Calculated properties

SmCu2Si2 (I4/mmm) (wavelength: 633, thickness: 10) was studied in r2SCAN, where its plasma energy (minimum over polarisation directions) equals 5.20 eV, its intermediate principal plasma energy normalized to the largest equals 0.97, its R(633 nm) equals 53 %, its −Re(ε)/Im(ε) at a wavelength of 633 nm equals 0.00, its lightness L* equals 75 and its CIE a* equals 4.

Sm$_{3}$NiSi$_{2}$ (Pnma) (wavelength: 633, thickness: 10) was studied in PBEsol, where its plasma energy (minimum over polarisation directions) equals 1.31 eV, its intermediate principal plasma energy normalized to the largest equals 0.82, its R(633 nm) equals 51 %, its −Re(ε)/Im(ε) at a wavelength of 633 nm equals 0.00, its lightness L* equals 75 and its CIE a* equals 2.

La$_{3}$PTe$_{2}$ (C2/m) was studied in r2SCAN, where its plasma energy (minimum over polarisation directions) equals 2.66 eV, its intermediate principal plasma energy normalized to the largest equals 0.98, its integrated solar absorptance A$_{sol}$ of an optically flat surface equals 62 %, its T$_{vis}$ (daylight, 10 nm thick film) equals 71 %, its −Re(ε)/Im(ε) at a wavelength of 633 nm equals 0.00 and its R(633 nm) equals 15 %.

Ca3Au (Pnma) was studied in r²SCAN+rVV10, where its plasma energy (minimum over polarisation directions) equals 2.76 eV, its intermediate principal plasma energy normalized to the largest equals 0.92, its integrated solar absorptance A$_{sol}$ of an optically flat surface equals 30 %, its T$_{vis}$ (daylight, 10 nm thick film) equals 51 %, its −Re(ε)/Im(ε) at a wavelength of 1550 nm equals 0.85 and its R(1550 nm) equals 80 %.

LiCu$_{2}$Ge (Fm$\bar{3}$m) was studied in r2SCAN, where its plasma energy (minimum over polarisation directions) equals 7.70 eV, its intermediate principal plasma energy normalized to the largest equals 1, its integrated solar absorptance A$_{sol}$ of an optically flat surface equals 29 %, its T$_{vis}$ (daylight, 10 nm thick film) equals 76 %, its −Re(ε)/Im(ε) at a wavelength of 633 nm equals 3.35 and its R(633 nm) equals 80 %.

Within r2SCAN, Y2Ge5 (Pmmn) (wavelength: 633, thickness: 10) is found to have a plasma energy (minimum over polarisation directions) of 1.65 eV, an intermediate principal plasma energy normalized to the largest of 0.95, a R(633 nm) of 62 %, a −Re(ε)/Im(ε) at a wavelength of 633 nm of 0.40, a lightness L* of 81 and a CIE a* of 1.

Within PBEsol, YGe$_{3}$ (Cmcm) (wavelength: 633, thickness: 10) is found to have a plasma energy (minimum over polarisation directions) of 3.03 eV, an intermediate principal plasma energy normalized to the largest of 0.95, a R(633 nm) of 67 %, a −Re(ε)/Im(ε) at a wavelength of 633 nm of 0.42, a lightness L* of 84 and a CIE a* of -1.

Within r2SCAN, IrAl$_{5}$ (I4/mcm) (wavelength: 633, thickness: 10) is found to have a plasma energy (minimum over polarisation directions) of 2.46 eV, an intermediate principal plasma energy normalized to the largest of 1, a R(633 nm) of 52 %, a −Re(ε)/Im(ε) at a wavelength of 633 nm of 0.00, a lightness L* of 78 and a CIE a* of 0.00.

Within r2SCAN, V$_{10}$Ge$_{3}$Si$_{3}$ (Fmm2) (wavelength: 800, thickness: 10) is found to have a plasma energy (minimum over polarisation directions) of 1.55 eV, an intermediate principal plasma energy normalized to the largest of 0.99, a R(800 nm) of 60 %, a −Re(ε)/Im(ε) at a wavelength of 800 nm of 0.00, a lightness L* of 79 and a CIE a* of 1.

Ba$_{3}$Ru$_{2}$O$_{7}$ (I4/mmm) was studied in r2SCAN, where its plasma energy (minimum over polarisation directions) equals 0.18 eV, its intermediate principal plasma energy normalized to the largest equals 1, its integrated solar absorptance A$_{sol}$ of an optically flat surface equals 67 %, its T$_{vis}$ (daylight, 10 nm thick film) equals 86 %, its −Re(ε)/Im(ε) at a wavelength of 633 nm equals 0.00 and its R(633 nm) equals 11 %.

Within r2SCAN, WZnAl$_{2}$ (I4/mmm) (wavelength: 633, thickness: 10) is found to have a plasma energy (minimum over polarisation directions) of 2.19 eV, an intermediate principal plasma energy normalized to the largest of 1, a R(633 nm) of 44 %, a −Re(ε)/Im(ε) at a wavelength of 633 nm of 0.00, a lightness L* of 75 and a CIE a* of -1.

Li$_{2}$Sr$_{2}$Ge$_{3}$ (Cmcm) (wavelength: 633, thickness: 10) was studied in PBEsol, where its plasma energy (minimum over polarisation directions) equals 2.20 eV, its intermediate principal plasma energy normalized to the largest equals 0.75, its R(633 nm) equals 36 %, its −Re(ε)/Im(ε) at a wavelength of 633 nm equals 0.00, its lightness L* equals 71 and its CIE a* equals -6.

Y$_{4}$Pd$_{3}$Al$_{16}$ (P4/mmm) (wavelength: 633, thickness: 10) was studied in PBEsol, where its plasma energy (minimum over polarisation directions) equals 2.01 eV, its intermediate principal plasma energy normalized to the largest equals 1, its R(633 nm) equals 58 %, its −Re(ε)/Im(ε) at a wavelength of 633 nm equals 0.00, its lightness L* equals 82 and its CIE a* equals -1.

Within r2SCAN, FeIr7 (Fm-3m) (wavelength: 633, thickness: 10) is found to have a plasma energy (minimum over polarisation directions) of 6.39 eV, an intermediate principal plasma energy normalized to the largest of 1, a R(633 nm) of 76 %, a −Re(ε)/Im(ε) at a wavelength of 633 nm of 0.66, a lightness L* of 89 and a CIE a* of 0.00.

Within r2SCAN, ThRhSn (P$\bar{6}$2m) (wavelength: 633, thickness: 10) is found to have a plasma energy (minimum over polarisation directions) of 1.63 eV, an intermediate principal plasma energy normalized to the largest of 0.56, a R(633 nm) of 54 %, a −Re(ε)/Im(ε) at a wavelength of 633 nm of 0.00, a lightness L* of 76 and a CIE a* of 3.

Within r2SCAN, Sr$_{3}$Hg$_{2}$ (P4/mbm) is found to have a plasma energy (minimum over polarisation directions) of 2.67 eV, an intermediate principal plasma energy normalized to the largest of 0.77, an integrated solar absorptance A$_{sol}$ of an optically flat surface of 29 %, a T$_{vis}$ (daylight, 10 nm thick film) of 45.9 %, a −Re(ε)/Im(ε) at a wavelength of 555 nm of 1.15 and a R(555 nm) of 67 %.

Sr$_{2}$NbO$_{4}$ (I4/mmm) was studied in r2SCAN, where its plasma energy (minimum over polarisation directions) equals 0.29 eV, its intermediate principal plasma energy normalized to the largest equals 1, its integrated solar absorptance A$_{sol}$ of an optically flat surface equals 66 %, its T$_{vis}$ (daylight, 10 nm thick film) equals 93 %, its −Re(ε)/Im(ε) at a wavelength of 633 nm equals 0.00 and its R(633 nm) equals 5 %.

Within r2SCAN, Mg$_{6}$TlIn$_{3}$ (P2$_{1}$/m) (wavelength: 1240, thickness: 10) is found to have a plasma energy (minimum over polarisation directions) of 6.07 eV, an intermediate principal plasma energy normalized to the largest of 0.95, a R(1240 nm) of 89 %, a −Re(ε)/Im(ε) at a wavelength of 1240 nm of 1.59, a lightness L* of 94 and a CIE a* of 0.00.

Na$_{2}$PdP (Cmcm) was studied in r2SCAN, where its plasma energy (minimum over polarisation directions) equals 1.26 eV, its intermediate principal plasma energy normalized to the largest equals 0.76, its integrated solar absorptance A$_{sol}$ of an optically flat surface equals 66 %, its T$_{vis}$ (daylight, 10 nm thick film) equals 65 %, its −Re(ε)/Im(ε) at a wavelength of 633 nm equals 0.00 and its R(633 nm) equals 36 %.

CrIrO$_{4}$ (Cmmm) (wavelength: 633, thickness: 10) was studied in r2SCAN, where its plasma energy (minimum over polarisation directions) equals 2.19 eV, its intermediate principal plasma energy normalized to the largest equals 0.93, its R(633 nm) equals 19 %, its −Re(ε)/Im(ε) at a wavelength of 633 nm equals 0.00, its lightness L* equals 48 and its CIE a* equals 9.

Within r2SCAN, Y$_{2}$AsO (R$\bar{3}$m) is found to have a plasma energy (minimum over polarisation directions) of 3.73 eV, an intermediate principal plasma energy normalized to the largest of 0.75, an integrated solar absorptance A$_{sol}$ of an optically flat surface of 57 %, a T$_{vis}$ (daylight, 200 nm thick film) of 0.00 %, a −Re(ε)/Im(ε) at a wavelength of 555 nm of 0.00 and a R(555 nm) of 29 %.

Within r2SCAN, NaBaB$_{12}$ (Fm$\bar{3}$m) is found to have a plasma energy (minimum over polarisation directions) of 3.62 eV, an intermediate principal plasma energy normalized to the largest of 1, an integrated solar absorptance A$_{sol}$ of an optically flat surface of 63 %, a T$_{vis}$ (daylight, 10 nm thick film) of 90 %, a −Re(ε)/Im(ε) at a wavelength of 633 nm of 0.00 and a R(633 nm) of 8 %.

Within PBEsol, CaNi$_{2}$Ge$_{2}$ (I4/mmm) (wavelength: 633, thickness: 10) is found to have a plasma energy (minimum over polarisation directions) of 5.26 eV, an intermediate principal plasma energy normalized to the largest of 0.99, a R(633 nm) of 42 %, a −Re(ε)/Im(ε) at a wavelength of 633 nm of 0.06, a lightness L* of 70 and a CIE a* of 2.

ZrIn (P4/mmm) (wavelength: 930, thickness: 10) was studied in r2SCAN, where its plasma energy (minimum over polarisation directions) equals 4.11 eV, its intermediate principal plasma energy normalized to the largest equals 1, its R(930 nm) equals 52 %, its −Re(ε)/Im(ε) at a wavelength of 930 nm equals 0.00, its lightness L* equals 73 and its CIE a* equals 4.